Simulation summary

crystal & symmetry & system & method & density of states N(E) averaged over approximately EF ± 0.4 eV [states/eV per atom] \\
\hline
rhombohedral ordered Zr0.375Ti0.625N & R-3m & C at the N position (site 3 of 4), 12.5% C & DFT-LDA & 0.367 \\